## orthorhombic FeLiN (#31), (100) surface, 5.7 Å slab
DFT (PBEsol) results
calculated bandgap: 0.00 eV

## orthorhombic BaNiO₅Yb₂ (#71), (100) surface, 5.5 Å slab
DFT (PBEsol) results
remark: doubtful: the cells may be in different spin or electronic states, so their differences needn't come from the stated change; 4f levels left out
calculated bandgap: 0.30 eV

## monoclinic BeHg₄SSe₃Te (#5)
OFR2 results
calculated bandgap: 0.00 eV

## tetragonal F₆MgMnRb₂ (#123)
HSE06 hybrid DFT results
remark: not the ground state
calculated bandgap: 5.14 eV